First-principles data

[DFT (r2SCAN)] RbAu3 [P-62m]: density ρ = 9.24 g cm⁻³, E_hull (compound itself excluded from the hull) = 32 meV per atom, cohesive energy = 3.00 eV per atom, DOS at the Fermi level = 0.28 per eV per atom
[r2SCAN+rVV10] InGa3Se4 [R3m, #160]: m*_DOS,e = 0.14 m_0, electron effective mass in the lightest direction = 0.15 m_0, largest principal value of the conduction-band effective mass tensor = 0.15 m_0, interband spacing to the next-higher band at the electron band edge = 0.34 eV, density of states effective mass of holes m_dh = 0.68 m_0, effective hole mass m_h* along the direction of smallest mass = 0.14 m_0
[DFT (r2SCAN)] Ca3C3O [P4/mmm, #123]: enthalpy of formation = -1.0 eV per atom
[isotropic Eliashberg theory in PBEsol] TiNbCN [P4/mmm, #123]: superconducting transition temperature from isotropic Eliashberg theory = 10.7 K
[linear response in PBEsol] Lu2Mg2Ru [I4/mmm, #139]: dimensionless e-ph coupling constant = 0.22
[DFT (r2SCAN)] Na3PO4 [P213, #198]: density ρ = 2.73 g cm⁻³, E_hull (compound itself excluded from the hull) = 54 meV per atom, cohesive energy = 4.56 eV per atom; vs observed: Na3PO4 (P-421c): cohesive energy 3550.7 kJ/mol (enthalpy of atomisation at 298 K)
[DFT (r2SCAN)] half-Heusler TiCoSb: computed E_gap = 1.2 eV
[r2SCAN+rVV10] TiCuSi [Pnma, #62]: volume = 13 Å3/atom
[r2SCAN+rVV10] Rb2AgPdI5 [P4/mmm, #123]: CBM effective mass = 0.23 m_0
[AMSET without the carriers' screening of phonons (r2SCAN's bands fitted to HSE06's, with spin-orbit coupling)] Lu4C3 [I-43d], temperature: 600, bands: hse06, carriers: electrons, doping: 19: AMSET electron mobility along the second-best axis at 600 K = 30 cm² V⁻¹ s⁻¹, fraction of electron scattering due to polar phonons in the pure crystal at 600 K = 92 %, electron POP scattering rate at 600 K (undoped crystal) = 119.1 per ps, n-type electrical conductivity from AMSET at a carrier density of 10¹⁹ cm⁻³ and T = 600 K = 46 S/cm, Seebeck coefficient calculated with AMSET at 600 K and an electron concentration of 10¹⁹ cm⁻³ = -340 μV/K
[DFT (r2SCAN)] Sm3NbO7 [C2221]: max. k_t² = 0.1 %, piezoelectric charge coefficient d_33 along the direction of its maximum = 1.7 pC/N, e_33,max = 0.25 C/m², largest transverse piezoelectric stress coefficient e31,f of a film clamped in plane = 0.58 C/m², g_33,max = 6.7 mV m/N, (e31,f²/ε)_max = 1.0 GPa
[DFT (r2SCAN)] MgB8O6 [C2/m, #12]: magnetic moment per atom = 0.0 μB/atom
[strained cells' levels (r2SCAN, without spin-orbit coupling)] Ca2PoI2 [R-3m], temperature: 300, bands: hse06, carriers: holes, doping: 19: hole deformation potential = 2.1 eV
[r2SCAN+rVV10] BaAl2Se4 [P4/nbm, #125]: volume = 28 Å3/atom
[DFT (r2SCAN)] Ba5Ga5Bi [P-6m2, #187]: density ρ = 5.98 g cm⁻³, E_hull (compound itself excluded from the hull) = 16 meV per atom, cohesive energy = 3.10 eV per atom, DOS at the Fermi level = 0.23 per eV per atom
[r2SCAN, from the Fermi surface] NaSn2As2 [R-3m, #166]: average plasma frequency ω_p = 2.66 eV